Calculated properties

crystal & symmetry & theory & calculated VBM–CBM gap [eV] \\
\hline
SnHfPb$_2$O$_6$ & I4mm, #107 & mBJ & 3.44 \\